the Ba-Mg-Ag compound BaMg4Ag2 (P42/mnm) was studied in DFT (r2SCAN), where its bulk resistivity times mean free path along the axis where the product is largest equals 18.4 ×10⁻¹⁶ Ω m².
Within DFT (r2SCAN), La2Pd3ZnSb4 (P-4m2) is found to have a bulk resistivity times mean free path along the axis where the product is largest of 94.2 ×10⁻¹⁶ Ω m².
Within DFT (r2SCAN), barium protactinium zirconium oxide (Ba2PaZrO6) (P4/mmm) is found to have a bulk resistivity times mean free path along the axis where the product is largest of 179 ×10⁻¹⁶ Ω m² and a transport spin polarisation of -48 %.
platinum gallium phosphide (Pt5GaP) (P4/mmm) was studied in DFT (r2SCAN), where its bulk resistivity times mean free path along the axis where the product is largest equals 42.6 ×10⁻¹⁶ Ω m².